Calculated properties

Compound, Space group, Case, Theory, Remark, Result
HfZrO4, P-1, "Ge on Zr's site, an ordered alloy", r2SCAN with HSE06 band edges, such peaks were too low in GaN, vertical emission energy for radiative hole capture by the -2 state 2.44 eV
ZrO2, Pca21, Sr on Zr's site, r2SCAN with HSE06 band edges + a polaron self-interaction correction, a charge may not be stable; such peaks were too low in GaN, emission peak energy for radiative electron capture in charge state -1 2.99 eV